First-principles data

Within rev-vdW-DF2, the elementary step CH3CH(CH3)OH* → CH3C(CH3)OH* + H* on PF3-covered Ru(0001) with 2.9 preadsorbed PF3 per nm² (in-plane cell area 1.02 nm²) (remark: this method missed its lab check on clean surfaces' barriers) is found to have an intrinsic activation energy of the surface step, from the adsorbed reactant of 0.82 eV and a ΔΔE_TS (covered − clean, each vs. gas phase) of -0.16 eV.
HCHO* dissociation into HCO* + H* on the Ir(111) surface at an acac coverage of 3.1 nm⁻² (1.61 nm² cell, acac: acetylacetonate) was studied in r2SCAN+rVV10//rev-vdW-DF2 (remark: the same calculation in rev-vdW-DF2 missed its lab check on clean surfaces' barriers; the layer rearranges into a higher form than its reference, and a lower one may exist; the layer has a lower arrangement that the search missed; the search may have missed a lower arrangement of the layer; the saddle is mainly another motion than the bond's breaking), where its intrinsic activation energy of the surface step, from the adsorbed reactant equals 0.08 eV.
Within r2SCAN+rVV10//rev-vdW-DF2, the reaction Rh(acac)(cod)* → Rh(cod)* + acac* on Rh(111) precovered with 23.5 B per nm² (1.57 nm² cell, acac: acetylacetonate, cod: 1,5-cyclooctadiene) (remark: the same calculation in rev-vdW-DF2 missed its lab check on clean surfaces' barriers; the surface itself rearranges; an adsorbed state may be short-lived; the layer has a lower arrangement that the search missed; the barrier may be far too high, as the path may not begin at the reactant's lowest pose; the saddle has no imaginary mode on a rigid slab; the search may have missed a lower arrangement of the layer; DFT didn't follow the whole path; the saddle is mainly another motion than the bond's breaking; the slab's lower magnetic state isn't used) is found to have an intrinsic activation energy of the surface step, from the adsorbed reactant of 0.54 eV.
the reaction Mo(CH2CHCH2)Cp(CO)2* → Mo(cyclo[CCHCHCHCH])(CH2CHCH2)(CO)2* + H* on Mo(110) precovered with 9.1 CO per nm² (in-plane cell area 1.75 nm²) was studied in RPBE//rev-vdW-DF2 (remark: the barrier may be far too high, as the path may not begin at the reactant's lowest pose; the reactant is unbound in this method, so this means little), where its intrinsic activation energy of the surface step, from the adsorbed reactant equals 2.63 eV.